Q: What does TASK give for a Si vacancy near the interface of SiO2 on Si0.75Ge0.25(001) strained to Si (5.0 Å into the Si0.75Ge0.25 from interface 1, at a site bonded to 1 Ge + 3 Si) (remark: one site in one model; one charge is only metastable; a nearby site is lower; a lower state of another sort isn't counted; not converged with the cell's size; the same calculation in HSE06 missed its lab check)?
A: The E(+1/0) − E_V, with E_V of Si0.75Ge0.25 is -0.19 eV.